compound & system & functional & remark & stable charge state q at E$_F$ = E$_V$ (amorphous Al$_2$O$_3$) [e] & stable charge q with the Fermi energy at the amorphous Al$_2$O$_3$ conduction-band edge [e] \\
\hline
near-interface Si_Al in an a-Al$_2$O$_3$/a-SiO$_2$ stack & 0.1 Å into the amorphous Al2O3 from interface 2, at a site bonded to 4 O & r2SCAN & one site in one model; shallow levels aren't counted; includes a wider rearrangement of the stack & 1 & -1 \\